ωB97X-D3(BJ) gives the gas-phase formation of TiBrCl3 and HBr from TiBr2Cl2 and HCl by protonolysis a d(Ti–Cl) of the new bond in the first product of 2.15 angstrom, a Mayer bond order of the new Ti-Cl bond in the first product of 1.21, a Hirshfeld charge of Ti in the first product of 0.39 e, a newly formed H–Br bond distance in product 2 of 1.42 angstrom and a Mayer bond order of the new H-Br bond in the second product of 0.99.